DFT results

DFT-r2SCAN run on CoNi2 [I4/mmm], -0.5% biaxial strain in the (001) plane finished: lattice constant a = 2.435 Å, lattice constant c = 10.63 Å, density = 9.293 g/cm³, mean distance to the nearest neighbour = 2.435 Å, shortest distance from Ni to its first shell of neighbours = 2.435 Å, longest distance from Ni to its first shell of neighbours = 2.479 Å